crystal	space group	method	remark	net magnetization [μ_B/atom]
triclinic Be1 Mg3 Se5 Zn1	P1	r2SCANh	-	0.00
Tl2Hf3Se4Br6	R-3	r2SCAN+rVV10	-	0.00
tetragonal TiOF2 (titanyl fluoride)	I41	r2SCAN meta-GGA	-	0.00
monoclinic Cr3 Cs2 F10 Li1	C2/m	r2SCAN+U	the magnetic order is undecided	0.19